First-principles data

sinoite (disilicon dinitride oxide), vanadium on the Si site, charge -1, spin 1, about C1 symmetry, nucleus: V with 1 O at 1.81 Å and 3 N at 1.92 to 1.95 Å, part of the defect and with the most spin
functional: PBEsol on HSE06 geometries
remark: not checked against measurements
quadrupole coupling eQVzz/h of ⁵¹V: 1.32 MHz

bixbyite yttria, vanadium on the Y site, charge -1, spin 3/2, on the Y site with 6 O at a mean 2.28 Å, about S6 symmetry, nucleus: V with 6 O at 2.27 Å, part of the defect and with the most spin
functional: HSE06 hybrid DFT
remark: not checked against measurements
quadrupole coupling eQVzz/h of ⁵¹V: -0.70 MHz
field-gradient asymmetry η: 0.00